am-InGaZnO4, In atom (bonded to 5 O; 3.15 Å from the defect) at interstitial H (charge +1; as a hydroxyl; nearest metals Ga at 2.5 Å, In at 2.7 Å, In at 2.8 Å, Ga at 3.1 Å and In at 3.1 Å)
functional: LAK on r²SCAN geometries
remark: such values missed their lab check, which had only other elements; a learned potential made the glass; the sign means little, as η is near 1
C_Q(¹¹⁵In): 240 MHz

bare W(110) slab, reaction [C2H5O]* + MoCl5 → Cl* + [C2H5O]MoCl4* at a full inhibitor layer of ethanol (bound by EtOH → C2H5O* + ½ H2; 6.7 per nm²), less one molecule per cell,, in-plane cell area 1.48 nm², pressure of the gas 10 Pa
functional: transition-state theory on rev-vdW-DF2//r²SCAN+rVV10
remark: not checked against measurements; each molecule is taken to wait as the bound ion; from a constrained structure, not a true saddle; the adsorbed precursor is ionized, so this holds only at about one per cell; the reference layer relaxed to a lower form; the separated products may be too high; the top may be a constrained point on the way into the layer; with estimated vibrations
log10 of the site-normalized net reaction rate in s⁻¹ at 250 °C, with competing channels neglected: 1.9
log10 of the site-normalized net reaction rate in s⁻¹ at 400 °C, with competing channels neglected: 3.3
log10 of the site-normalized net reaction rate in s⁻¹ at 550 °C, with competing channels neglected: 2.5

hydrogen interstitial (H_i) in a-In-Ga-Zn-O with In:Ga:Zn = 1:3:6, charge +1, hydroxyl configuration, O coordinated to Ga at 1.93 Å and Zn at 2.09 Å, second-nearest O to H at 2.6 Å
functional: r²SCAN
remark: a learned potential made the glass; this method's wavenumbers just missed their lab check
ν_O-H (harmonic): 3678 cm^-1
O–H bond distance: 0.971 Å
q_Bader(H): 0.59 e

substitution step from [Sb(HO2)(OH)5]⁻ to [Sb(HO2)2(OH)4]⁻ in water (H2O2 consumed, H2O released), ligand, in any protonation state: peroxide
functional: ωB97M-V/SMD//B3LYP-D4 with 12 explicit outer waters
remark: not checked against measurements, and ωB97M-V/SMD's mean absolute error on binding constants is 1.8 log units
log K at 25 °C: 0.0
Δ_rG⦵(25 °C): -0.2 kJ mol⁻¹

F on O's site in amorphous Ga-Zn oxide (Ga:Zn = 5:1), charge +1, as a fluoride ion, with F bonded to Ga at 1.91 Å, Ga at 1.91 Å
functional: r²SCAN
remark: a learned potential made the glass
highest harmonic LVM wavenumber of the defect in a rigid host: 520 cm^-1
AIM charge q(F) of that atom: -0.79 e

F-terminated α-cristobalite SiO2(101) surface (4.9 F/nm²) after replacement of 3.7 O atoms per nm² with 2 F each, A = 1.63 nm² per surface cell
functional: r²SCAN+rVV10
energy of the highest occupied electronic state in the slab's upper half, with the vacuum level at zero: -9.64 eV
E_LUMO − E_vac for the upper half of the slab: -2.38 eV

Zr2CuGe4 in Cmcm, no. 63, at the r2SCAN equilibrium geometry, lattice constants ordered c < a < b
functional: PBEsol + Boltzmann transport with a constant relaxation time
remark: the same calculation in r2SCAN missed its lab check on Hall coefficients for a constant mean free path; so anisotropic that a polycrystal's value can lie far from the mean
weak-field ordinary Hall coefficient at 295 K with the magnetic field along the a axis: 10.0 ×10⁻¹⁰ m³/C
weak-field ordinary Hall coefficient at 295 K with the magnetic field along the b axis: 1.13 ×10⁻¹⁰ m³/C
low-field ordinary Hall coefficient R_H at 295 K for B ∥ c: 10.2 ×10⁻¹⁰ m³/C
orientationally averaged weak-field ordinary Hall coefficient at 295 K: 7.12 ×10⁻¹⁰ m³/C

CdTiO3 in its perovskite form, stress-free, space group Pna21, pseudocubic axes a ≤ b ≤ c, single domain at 0 K and fixed strain
functional: PBEsol
remark: the same calculation in r2SCAN+rVV10 missed its lab check; the cell is polar, so this may be a frozen ferroelectric's response
minimum eigenvalue of the total (electronic + ionic) dielectric tensor: 77.9
principal static dielectric constant ε_2 (ε_1 ≤ ε_2 ≤ ε_3): 125
maximum principal static relative permittivity: 131

a Si dangling bond (backed by two O and one Ge) with added F near the interface of SiO2 on Ge(001), 1.1 Å into the amorphous SiO2 from interface 2
functional: HISS
remark: one site in one model; the site was built around H, so may be tight; a lower structure may be missing; not checked against measurements
binding energy relative to an isolated F atom with the Fermi level at the Ge valence band maximum (positive = bound): 5.26 eV
binding energy relative to an isolated F atom with the Fermi level at Ge midgap (positive = bound): 5.72 eV
fluorine binding energy referenced to the free atom for a Fermi level at the germanium conduction band edge (positive when bound): 6.19 eV

the aqueous cleavage of the Si-O bond of SiF3-OGe(OH)3 (a cluster model of SiGe's oxide) by water (helped by H3PO4), 3 further explicit waters, etchant at 1 mol/L, associative path
functional: LC-ωPBE-D3(BJ)/SMD//B3LYP-D4
remark: this method missed its lab check
G_rel of the 3rd intermediate (adduct, T = 25 °C, zero at isolated reactants): 24.1 kJ mol⁻¹
relative Gibbs energy of TS4 (hydrogen transfer, 25 °C, separated reactants taken as zero): 29.2 kJ mol⁻¹
Gibbs free energy of the fourth intermediate (adduct) relative to the separated reactants at 25 °C: 17.5 kJ mol⁻¹
G(fifth intermediate, adduct) − G(separated reactants) at 25 °C: 30.9 kJ mol⁻¹
ΔG_PC relative to isolated reactants (T = 25 °C): 35.2 kJ mol⁻¹

MgSiO3 in non-crystalline form, reaction Si-O + NH3 → Si-NH2 + H-O of one molecule with one Si-O bond, attack on Si in one SiO4 unit, breaking a representative 1.61 Å bond to O with 1 Si and 3 Mg neighbors at 82°, 99° and 113° to that bond
functional: rev-vdW-DF2 on r²SCAN+rVV10 geometries
remark: barely checked against measurements; a learned potential made the glass; other bonds change too; probably about 0.2 eV too low, to judge by coupled cluster on molecules; the search is unsure in glasses with a metal; includes the molecule's move from another atom, where it may react more easily; the attacked bond doesn't fully break
activation energy relative to the molecule's lowest-energy state next to the bond: 1.41 eV

reaction Ti(N(CH3)2)2* → Ti(N(CH3)2)* + N(CH3)2* on Si/Ti-terminated C54-TiSi2(131) (axes a < b < c)
functional: r²SCAN+rVV10//rev-vdW-DF2
remark: this method puts whole depositions too far uphill
ΔE_rxn (species adsorbed separately): 1.24 eV